Simulation summary

According to DFT-r2SCAN, nickel substituting for copper (Ni_Cu) in CuAlSnSe4 (copper aluminum tin selenide) in Imma, orthorhombic (site fraction 1/4) (remark: doubtful: the moment doesn't fit the electron count, so bands are partly filled on this k-mesh) has a net spin moment of the cell of 1.207 μB and a largest spin moment on one atom of 1.043 μB. At the DFT-HSE06 level, the (111) face of Ni6Zn2C (nickel zinc carbide) in Fm-3m, cubic (thickness t = 8.3 Å) shows a work function of 5.08 eV. According to MS-PBEl, nitrogen substituting for oxygen (N_O) in NaPt3O4 (sodium platinum oxide) in Pm-3n, cubic (site fraction 1/16) has a density of states within about 0.4 eV of the Fermi level of 0.238 states/eV per atom. At the PET-OMat-S (machine-learned potential) level, Nb11ReAl4 in Immm (close pair) shows an interaction energy of the pair (negative for attraction) of 0.161 eV. At the DFT-r2SCAN level, the (010) face of BiGaSe3 (bismuth gallium selenide) in P21/m, monoclinic (thickness t = 11.7 Å) (remark: doubtful: the cells may differ in a second way, such as a distortion that only some of them made, so their differences needn't come from the stated change) shows an electron affinity of 4.15 eV. At the DFT-r2SCAN level, the (110) surface of Ag5Ga4 in I4/mmm (7.0 Å film) shows a calculated band gap of 0.00 eV. According to GAM, the (100) surface of PdAg2 in Pnma (11.5 Å film) has a density of states within about 0.2 eV of the Fermi level of 0.284 states/eV per atom. At the DFT (LDA) level, the (110) face of SnPo in F-43m, cubic (thickness t = 7.6 Å) shows a surface energy of 0.19 J/m². At the DFT-PBEsol level, germanium substituting for phosphorus (Ge_P) in lacroixite (NaAlPO4F) (site fraction 1/4) shows a substitution energy of 5.09 eV. According to EAM (force field), the Mo-W-Pt compound Mo2WPt12 in I4/m, tetragonal has a volume of 15.4 Å³ per atom. At the optB88-vdW level, Sb substituting for Te in TaWS2Te2 in P-6m2 (1 in 8) shows a density of states within about 0.4 eV of the Fermi level of 0.546 states/eV per atom. According to DFT-r2SCAN, the La-Ta-Fe compound LaTa2Fe3 in P4/mmm, tetragonal has a lattice constant a of 3.056 Å, a lattice constant c of 10.31 Å and a density of 11.53 g/cm³. At the DFT-r2SCAN level, Ti2CrRh in P4/mmm shows a formation energy of -0.44 eV per atom. According to DFT-r2SCAN, Zr4Co3RuSi4 (zirconium cobalt ruthenium silicide) in P-1, triclinic has a density of states within about 0.4 eV of the Fermi level of 0.525 states/eV per atom and an energy of mixing from ZrCoSi and ZrRuSi in the Cmcm structure of 0.626 meV/atom. According to DFT-HSE06, phosphorus substituting for carbon (P_C) (site 1 of 8) in Zr3NbSi4C8 in Pm, monoclinic (site fraction 1/16) has a density of states within about 0.4 eV of the Fermi level of 0.215 states/eV per atom. At the DFT-PBEsol level, the (100) face of NdY3S6 (neodymium yttrium sulfide) in P21/m, monoclinic (thickness t = 10.3 Å) shows a largest spin moment on one atom of 3.039 μB. According to DFT (LDA), Mn4SnO8 (manganese tin oxide) in C2/m, monoclinic (remark: not the ground state) has a largest spin moment on one atom of 3.894 μB. At the DFT-HSE06 level, gallium substituting for tin (Ga_Sn) in kesterite-type CZTSe (site fraction 1/4) (remark: doubtful: it includes the strain energy of another functional's geometry) shows a substitution energy of -0.12 eV. According to DFT (LDA), B substituting for Zn (site 2 of 2) in CdHgZn2Te4 in R3m (1 in 8) (remark: doubtful: it includes the strain energy of another functional's geometry) has a substitution energy of 3.48 eV. At the TM level, Cl substituting for S (next to 2 Hf and 1 Zr) in a sheet of HfZrTiS6 (3.33% Cl) shows a net spin moment of the cell of 1 μB and a largest spin moment on one atom of 0.322 μB. At the DFT-r2SCAN level, neutral interstitial hydrogen (H_i) in Al2NP in Pmn21, orthorhombic (32-atom cell, chemical potentials of the pure elements) shows a formation energy of 0.56 eV. At the DFT-HSE06 level, the (001) face of Ca-Cu-In compound CaCu2In in Pmma, orthorhombic (thickness t = 14.3 Å) shows a calculated band gap of 0.00 eV. At the r2SCAN+D3(BJ)-ATM level, a neutral missing sulfur atom (v_S) (site 5 of 5) in TaW3S5Se3 in Pm, monoclinic (24-site supercell) (remark: doubtful: the average over energy may be far from the value at the Fermi level itself, and can even change the other way) shows a density of states within about 0.4 eV of the Fermi level of 0.128 states/eV per atom. According to DFT-PBEsol, La4CSe3 in P2/c, monoclinic has a formation energy of -1.53 eV per atom. At the DFT-PBEsol level, the (010) face of DyWB4 (dysprosium tungsten boride) in Pbam, orthorhombic (thickness t = 5.8 Å) shows a net magnetic moment of 0.82 μB per atom. At the PET-OMat-S (machine-learned potential) level, a neutral Sb vacancy in Ti6PdSb2 in P31m (27-atom cell, from the pure elements) shows a formation energy of 3.38 eV. At the DFT-HSE06 level, LiSn7Se8 (lithium tin selenide) in Fmmm, orthorhombic (near pair) (remark: doubtful: it includes the strain energy of another functional's geometry) shows an interaction energy of the pair (negative for attraction) of 0.191 eV. According to PET-OMat-S (machine-learned potential), ordered CoGe1.5Sn0.5 in Aem2, orthorhombic has a bulk modulus of 114 GPa. At the PET-OMat-S (machine-learned potential) level, SnGe2Se2Te in Cmc21, orthorhombic shows a lowest optical phonon at the zone centre (negative if imaginary) of 38.04 cm⁻¹. According to DFT-r2SCAN, gallium substituting for gold (Ga_Au) in Au-Cu-Zn compound Au3Cu2Zn3 in P-62m, hexagonal (site fraction 1/9) has a lattice constant a of 7.059 Å, a lattice constant c of 2.822 Å, a mean distance from the doped site to its 12 nearest neighbours of 2.720 Å and a change in volume per atom of -0.802 %. At the DFT-r2SCAN level, the (101) surface of Mn2Al in I4/mmm (10.5 Å film) (remark: doubtful) shows a work function of 4.08 eV. According to DFT-HSE06, the Sr-Mg-Sn-Bi compound Sr2Mg4Sn3Bi in P-4m2, tetragonal has a density of states within about 0.4 eV of the Fermi level of 0.125 states/eV per atom.